Calculated properties

In on a lattice site neighboring Sn on a lattice site in diamond cubic Si (space group Fd3̄m) (charge 0, spin 1/2, about C3v symmetry, nucleus: Si with 4 Si at 2.34 to 2.36 Å, 7.87 Å from the atom with the most spin, mean of 3 alike) was studied in r2SCAN on HSE06 geometries (remark: the isotropic part lacks core polarization), where its ²⁹Si Fermi contact term equals -6.58 MHz and its axial spin-dipolar term b of the ²⁹Si A-tensor (A∥ = a_iso + 2b) equals -1.87 MHz.

Within HSE, a Pt dopant on a Si site in alpha-quartz SiO₂ (space group P3₂21) (charge +1, spin 1/2, about C2 symmetry, nucleus: Si with 4 O at 1.59 to 1.68 Å, 3.15 Å from the atom with the most spin, mean of 2 alike) (remark: the ground state is unsure; the isotropic part lacks core polarization) is found to have a ²⁹Si Fermi contact term of 9.28 MHz and an axial spin-dipolar term b of the ²⁹Si A-tensor (A∥ = a_iso + 2b) of -0.31 MHz.

Within DD-PBE0 on HSE06 geometries, a Ta interstitial in β-Si₃N₄ (charge +2, spin 3/2, about S6 symmetry, nucleus: Si with 4 N at 1.72 to 1.79 Å, 3.47 Å from the atom with the most spin, mean of 6 alike) (remark: the isotropic part lacks core polarization) is found to have a ²⁹Si Fermi contact term of -8.12 MHz and an axial spin-dipolar term b of the ²⁹Si A-tensor (A∥ = a_iso + 2b) of -0.48 MHz.

F on C's site next to a vacancy of Si in 4H-SiC (space group P63mc) (4H polytype, charge 0, spin 1/2, on the hexagonal site of C and the quasi-cubic site of Si, about C1 symmetry, nucleus: Si with 4 C at 1.83 to 1.90 Å, 1.83 Å from the atom with the most spin, the 3rd highest in isotropic coupling's size of 3 such) was studied in DD-PBE0 on HSE06 geometries (remark: the isotropic part lacks core polarization), where its ²⁹Si Fermi contact term equals 24.7 MHz and its axial spin-dipolar term b of the ²⁹Si A-tensor (A∥ = a_iso + 2b) equals -1.19 MHz.

Within PBEsol on HSE06 geometries, a P dopant on a Si site neighboring a H interstitial in Si₂N₂O (space group Cmc2₁) (charge -1, spin 1/2, about C1 symmetry, nucleus: Si with 1 O at 1.62 Å and 3 N at 1.73 to 1.74 Å, 3.11 Å from the atom with the most spin) (remark: this charge is never the stable one; the isotropic part lacks core polarization) is found to have a ²⁹Si Fermi contact term of -20.6 MHz and an axial spin-dipolar term b of the ²⁹Si A-tensor (A∥ = a_iso + 2b) of -1.63 MHz.